Calculations on Ba₂Ag₄CuGe₃ (space group P4̄m2) (+1.5% biaxial strain in the (001) plane) with DFT (r2SCAN) (remark: doubtful) yield a DOS within ~0.2 eV of EF of 0.392 states/eV per atom. Calculations on Cs₂CaCu₂S₄ (space group C2/m) with DFT-PBEsol yield a calculated energy gap of 0.00 eV. Calculations on Tl₂MnFCl₃ (space group Immm) with HISS (remark: not the ground state) yield a total magnetic moment per atom of 0.71 μB/atom. With DFT (r2SCAN), we obtain for CaAu₄In₂ (space group I4/mmm) (-3% biaxial strain in the (100) plane) a unit cell dimension c of 5.592 Å, a ρ of 12.45 g cm⁻³, an average nearest-neighbour interatomic distance of 2.806 Å, a shortest Au–neighbor distance in the first coordination shell of 2.768 Å and an εzz (z normal to the (100) plane) of 3.144 %. Calculations on InB₄Sb₅ (space group Imm2) with PET-OMat-S (machine-learned potential) yield a G_VRH of 51.19 GPa, an aggregate Young's modulus Y (VRH) of 125.6 GPa, a Hill-averaged Poisson ratio of 0.227, a Vickers hardness predicted by an empirical model of 7.729 GPa, a longitudinal acoustic velocity (polycrystalline average) of 4.898 km s⁻¹ and an isotropic aggregate VS of 2.910 km s⁻¹. Calculations on Hf₃Co₄Al (space group R3̄m) with DFT (r2SCAN) yield a DOS within ~0.2 eV of EF of 0.254 states/eV per atom, a spin polarization near the Fermi level of 93.83 %, a G_VRH of 94.91 GPa, an aggregate Young's modulus Y (VRH) of 238.6 GPa, a C11 of 295.2 GPa and a C12 of 95.93 GPa. With HSE06+BSE, we obtain for In₂ZrCl₆ (space group R3̄) (on the lattice of In2ZrBr6) an Eb (lowest direct exciton) of 0.986 eV, a lowest bright exciton energy of 2.851 eV and a 589 nm refractive index with excitonic contributions included of 2.256. With hybrid DFT (HSE06), we obtain for TiNi2Al5 (space group Cm) a V/N of 14.0 Å³/atom.